Calculations on Mg3Hf2Zr2 in Cmmm with r2SCAN yield a calculated band gap with spin-orbit coupling of 0.00 eV. Calculations on Sr2Ca6P in Fm-3m with r2SCAN yield a unscreened plasma energy of free electrons of 1.89 eV, a lowest plasmon of 9.26 eV, a plasmonic quality −ε1/ε2 at 633 nm of 0.58, a sunlight absorbed by an opaque piece of 46 %, a daylight through a 10 nm film of 60 % and a mean interband ε2 from 800 to 2500 nm of 28. With r2SCAN, we obtain for KAuH2F8 in C2/m a nearest neighbours (H–F) of 0.95 Å, a nearest neighbours (Au–F) of 1.91 Å and a nearest neighbours (K–F) of 2.74 Å. With r²SCAN+rVV10, we obtain for ZnAl2TeSe3 in P1 a shear modulus of 26.1 GPa, a Young's modulus of 65.4 GPa, a Poisson ratio of 0.25, a density of 4.51 g/cm³, a hydrostatic bulk modulus of 44.0 GPa and a universal anisotropy index of 1.0. Calculations on Ti2Te in C2/m with r2SCAN (remark: metallic, and in good metals electrons carry most of the heat) yield a bulk over shear modulus of 1.59, a longitudinal sound speed of 4.64 km/s, a transverse sound speed of 2.72 km/s, a mean sound speed of 3.01 km/s, a Debye temperature of 327 K and a minimum lattice thermal conductivity of 0.74 W/(m K). Calculations on BaBiO(BO3) in Pnma with r2SCAN yield an electrons per atom (filled shells, Ba 5p) of 5.9, a band centre from the valence band top (filled shells, Ba 5p) of -10.14 eV, an electrons per atom (filled shells, Bi 6s) of 1.7, a band centre from the valence band top (filled shells, Bi 6s) of -7.97 eV, an electrons per atom (filled shells, Bi 6p) of 1.5 and a band centre from the valence band top (filled shells, Bi 6p) of -2.49 eV. Calculations on Fe2CoPd9 in P4/mmm with r2SCAN yield an elastic constant (C11) of 236 GPa, an elastic constant (C12) of 162 GPa, an elastic constant (C13) of 154 GPa, an elastic constant (C33) of 243 GPa, an elastic constant (C44) of 90.6 GPa and an elastic constant (C66) of 96.6 GPa. With r²SCAN+rVV10, we obtain for K4AuICl2 in P2/m an energy above hull of 51 meV/atom, a cohesive energy of 3.03 eV/atom, a density of 3.30 g/cm³ and a formation energy with spin-orbit coupling of -1.563 eV/atom. With r2SCAN, we obtain for YTi2Pt9 in P4/mmm a unscreened plasma energy of free electrons of 2.94 eV, a least unscreened plasma energy over polarisations of 2.70 eV, a lowest plasmon of 21.47 eV, a sunlight absorbed by an opaque piece of 40 %, a daylight through a 10 nm film of 9 % and a width of hyperbolic range of 0.00 eV. With r2SCAN, we obtain for Ba3Al2Ge2 in C2/m a formation energy of -0.49 eV/atom. With r2SCAN, we obtain for NiCu5Ga2 in P4/mmm a mean Bader basin volume (Ni) of 12.0 Å³, a mean Bader basin volume (Cu) of 11.7 Å³ and a mean Bader basin volume (Ga) of 12.4 Å³. Calculations on LiZnAlF6 in P-31c with r2SCAN yield an electron density of states mass of 0.62 m_e, an effective density of conduction states at 300 K of 1.2e+19 per cm³, a distance to the next conduction band of 1.18 eV, a hole mass of 15 m_e, a hole density of states mass of 20 m_e and an effective density of valence states at 300 K of 2.2e+21 per cm³. With GW (G₀W₀@r²SCAN), we obtain for Sr4Al6O12S in I-43m a calculated least direct gap of 5.72 eV, a quasiparticle weight at valence top of 0.79, a quasiparticle weight at conduction bottom of 0.86, a calculated band gap with spin-orbit coupling of 5.71 eV and a calculated least direct gap with spin-orbit coupling of 5.71 eV. Calculations on alpha-Na2NpO4 with r²SCAN shifted to the HSE06 gap yield a refractive index at long wavelengths of 1.91, an electronic permittivity of 3.65, a refractive index at 589 nm of 1.96, a birefringence at long wavelengths of 0.237, a birefringence at 589 nm of 0.272 and a Abbe number of 27. With r2SCAN, we obtain for Ca2Cu3Zn in Fmmm a formation energy of -0.12 eV/atom. Calculations on Sn3Sb4 in P-43m with r²SCAN+rVV10 shifted to the HSE06 gap yield a direct absorption at 589 nm of 53 per μm and an efficiency of an ideal solar cell 0.5 μm thick by direct absorption of 5.7 %. With r²SCAN+rVV10, we obtain for ordered GeBr1.5Cl0.5 in C2/m an electron density of states mass of 0.58 m_e, an effective density of conduction states at 300 K of 1.1e+19 per cm³, a distance to the next conduction band of 0.41 eV, a hole mass of 1.5 m_e, a hole density of states mass of 2.2 m_e and an effective density of valence states at 300 K of 8e+19 per cm³. Calculations on TiPd3Al2 in P4/mmm with r2SCAN yield a mean Bader basin volume (Ti) of 11.2 Å³, a mean Bader basin volume (Pd) of 21.4 Å³ and a mean Bader basin volume (Al) of 6.3 Å³. With r2SCAN, we obtain for Sc2Ir5GaSi2 in P4/mbm a permittivity at 633 nm (ε1) of 7.2 and a permittivity at 633 nm (ε2) of 14. With r2SCAN, we obtain for MgV6Ge6 in P6/mmm a colour CIELAB (L*) of 74, a colour CIELAB (a*) of -1, a colour CIELAB (b*) of 3 and a colour CIELAB (C*) of 3. With r2SCAN, we obtain for CrB-type YCo in Cmcm an electrons per atom (filled shells, Y 4d) of 2.1, a band centre from the Fermi level (filled shells, Y 4d) of -1.80 eV, an electrons per atom (filled shells, Co 3d) of 7.9 and a band centre from the Fermi level (filled shells, Co 3d) of -2.14 eV. Calculations on Cs4AgCa3F12 in Im-3m with r2SCAN yield an energy above hull of 24 meV/atom, a cohesive energy of 4.42 eV/atom and a density of 4.49 g/cm³. With r2SCAN, we obtain for CaIr2Al10 in Cmcm an absorption of a small sphere in water (400 to 700 nm) of 9.3 μm²/μm³ and an absorption of a small sphere in water (700 to 1350 nm) of 3.2 μm²/μm³. Calculations on FeGa2Cl8 in C2/c with r²SCAN+U+rVV10 shifted to the HSE06 gap yield an onset of direct absorption at 1 per μm of 4.74 eV, a calculated onset above band gap of 0.83 eV, an onset of direct absorption at 10 per μm of 5.41 eV, a direct absorption at 589 nm of 0.00 per μm and an efficiency of an ideal solar cell 0.5 μm thick by direct absorption of 0.0 %.